Compound & Symmetry & System & Method & Remark & Result \\
\hline
TiPt8 & I4/mmm & - & TASK & not checked against measurements & ballistic-limit conductance per cross-sectional area, current crossing the (001) plane 1.02 ×10¹⁵ S/m²; ballistic-limit conductance per cross-sectional area, current crossing the (100) plane 0.948 ×10¹⁵ S/m²; ballistic-limit conductance per cross-sectional area, current crossing the (110) plane 0.938 ×10¹⁵ S/m²; ballistic-limit conductance per cross-sectional area, current crossing the (101) plane 1.02 ×10¹⁵ S/m²; ballistic-limit conductance per cross-sectional area, current crossing the (111) plane 1.02 ×10¹⁵ S/m²; average Sharvin conductance per unit area over all plane orientations 0.984 ×10¹⁵ S/m² \\
a-Ir$_{35}$Si$_{65}$ & - & prepared by melt quenching, static atoms & LDA + Kubo-Greenwood on PBEsol geometries & the same calculation in r2SCAN missed its lab check on glasses; the true value may be far higher, owing to localization; such Si-rich glasses come out far too low; a learned potential made the glass & electrical resistivity in the T → 0 limit 404 μΩ-cm \\
surface reaction CH$_3$NH$_2$_ads → CH$_3$_ads + NH$_2$_ads at the Al/Ni-terminated (110) surface of NiAl & - & - & r²SCAN+rVV10//rev-vdW-DF2 & the same calculation in rev-vdW-DF2 missed its lab check & forward activation barrier from the adsorbed reactant 2.12 eV; apparent activation energy relative to the gas-phase reactant 0.92 eV \\
SiH$_3$SiH$_2$ adspecies on the Si termination of C54 TiSi$_2$(111) & - & - & rev-vdW-DF2 & - & shortest bond from adsorbate Si to surface Si 2.31 Å; shortest interfacial Si–Ti bond, adsorbate Si to surface Ti 2.87 Å; shortest interfacial H–Ti bond, adsorbate H to surface Ti 1.97 Å; longest silicon-hydrogen bond length in the adsorbate 1.58 Å; internal Si-Si bond length of the adsorbate 2.35 Å \\
SiH$_3$CH$_3$_ad on the Si termination of tetragonal MoSi$_2$(112) already bearing F adatoms at an areal density of 14.5 nm⁻² & - & surface cell area 1.24 nm² & r²SCAN+rVV10//rev-vdW-DF2 & the same calculation in rev-vdW-DF2 missed its lab check on clean surfaces; the surface itself rearranges; the layer has a lower arrangement that the search missed; may include a further rebuilding of the surface & adsorption energy E$_{ads}$ (negative = bound) -0.29 eV; coverage-induced change in adsorption energy from the clean surface (positive if weaker) 0.03 eV \\
HBr-mediated Ge–Te bond scission in the GeTe model cluster GeH$_2$(OH)-TeGeH$_3$ in water & - & reactants plus 3 explicit H2O, preformed etchant complex conc. 1 M, direct non-adduct route & ωB97M-V/C-PCM//B3LYP-D4 & this method missed its lab check; the vibrations don't confirm a saddle & free energy of activation (ΔG‡) measured from the separate reactants for replacing the Ge-Te bond with Ge-Br at 25 °C 70.7 kJ/mol \\
HfO$_2$:Al (Pca2₁, 6.25% cation-site substitution, 1.56% of O sites vacant for charge balance) & - & uniform cation-plane-crossing switching path through Pbcm (oxygen crosses), (001) film, ε$_{biax}$ = 0%, one quasirandom Hf$_{30}$Al$_2$O$_{63}$ cell & r²SCAN+rVV10 & this method missed its lab check; real films switch at far lower fields & theoretical intrinsic coercivity from the steepest slope of the polarization-reversal path, forward 19.4 MV/cm; intrinsic coercive field from max. dE/dP along the path, backward switching 15.7 MV/cm \\
Si2N• center near the Si$_3$N$_4$/Si(001) interface & - & 1.6 Å into the amorphous Si3N4 from interface 1, total charge 0, reaction: N• + H2 → N-H + H & HISS & one path at one site in one model; the dangling bond's spin starts on another atom; the bonds that change differ from those named; not checked against measurements & forward activation energy 1.43 eV; reverse energy barrier 1.10 eV; reaction energy, ΔE 0.33 eV \\
beta-Ga$_2$O$_3$ & - & migration of the $\mathrm{Sc_{Ga}}$–$\mathrm{V_{Ga}}$ pair, path: the lowest for long-range travel along one line, charge -3 & DFT-PBEsol & depends on the cell's size; not checked against measurements & diffusion barrier 1.95 eV \\
amorphous SiO$_2$ with 4.1 OH/nm² & - & reaction O-[C3H9Si]* + ZrCl4 → O-ZrCl3* + [C3H9Si]Cl at a full inhibitor layer of (dimethylamino)trimethylsilane (bound by SiMe3(NMe2) + H* → SiC3H9* + C2H7N; 2.8 per nm²), 1.45 nm² supercell & r²SCAN+rVV10 & one patch of a glass that a learned potential made; the slab has a lower form & r‡(Si–Cl) for the reacting atoms 2.62 Å; r‡(Zr–O) for the reacting atoms 2.17 Å; r‡(Si–O) for the reacting atoms 2.32 Å; r‡(Zr–Cl) for the reacting atoms 2.49 Å \\
gaseous WOCl4(AsH3) & - & name: (arsine)tetrachlorooxotungsten & r²SCAN-D4//ωB97X-D3(BJ) & not checked against measurements & VIE 9.93 eV; electron affinity at the fixed neutral geometry 2.94 eV; adiabatic electron affinity 3.21 eV; anion vertical detachment energy 3.37 eV \\
ZrBe$_2$ & P6/mmm & relaxed using the r2SCAN functional & r²SCAN+SOC + Boltzmann transport with a constant mean free path & the same calculation in r2SCAN missed its lab check; the lattice has imaginary phonons at 295 K in one or more functionals & normal Hall coefficient at 295 K (low field along a, negative for n-type conduction) 0.487 ×10⁻¹⁰ m³/C; 295 K low-field ordinary Hall coefficient (B along c, electrons negative, holes positive) 3.36 ×10⁻¹⁰ m³/C; directional mean of the ordinary Hall coefficient for ω$_{cτ}$ ≪ 1 at 295 K (R$_H$ < 0 for electrons) 1.44 ×10⁻¹⁰ m³/C \\
InGaZnO$_4$:Hf (R3m, 25% substitution on the In site, [Hf] = 3.1×10²¹ cm⁻³) & - & layered Ga/Zn ordering, periodically repeated neutral impurities, r2SCAN lattice of the pure host crystal, spin-orbit coupling not included & TASK on r²SCAN geometries & the same calculation in HSE06 missed its lab check & calculated doped-minus-undoped band gap difference using the host-like band edges -0.002 eV \\
a-Si$_3$N$_4$ with an areal density of 4.3 per nm² for NH$_2$ and 4.3 per nm² for NH & - & RuO4 adsorbed on a full inhibitor layer of octylphosphonic acid (bound by OctPO3H2 + NH2* → PC8H18O3* + NH3; 4.3 per nm²), less one molecule per cell,, 1.16 nm² supercell & r²SCAN+rVV10 & one patch of a glass that a learned potential made; the reference layer relaxed to a lower form; the slab has a lower form & nearest-neighbor distance from the molecule's Ru to inhibitor H 3.12 Å; h(Ru) of the precursor above the uppermost heavy atom of the unperturbed layer -0.8 Å; Q$_{Bader}$(adsorbate) -0.06 e \\
the gas-phase dissociation InMe2(NEtMe)⁺ → InMe(NEtMe)⁺ + CH3 & - & - & ωB97M-V//ωB97X-D3(BJ) & not checked against measurements & D(0 K) 1.77 eV \\
Pca2₁ Hf$_{0.5}$Zr$_{0.5}$O$_2$ & - & (111) layer under equibiaxial strain of -2%, one Hf$_{16}$Zr$_{16}$O$_{64}$ special quasi-random cell, domain-wall-free switching with interchange of spacer and polar sublayers & r²SCAN+rVV10 & not checked against measurements & ΔE$_{sw}$ (switching barrier) 49.1 meV per formula unit; switched charge density along c divided by two (P$_s$) 57.6 μC/cm2; P$_s$ along the film normal 34.4 μC/cm2 \\